First-principles data

Q: What does r2SCAN meta-GGA give for As substituting for Sb (9-fold site) in BaPd6Sb4 [P-6m2] (1 in 12)?
A: The unit-cell edge length a is 7.677 Å, the unit-cell parameter c is 4.336 Å, the ⟨d<sub>NN</sub>⟩ (dopant site, 9-fold coordination) is 2.639 Å and the volumetric strain based on volume per atom is -1.113 %.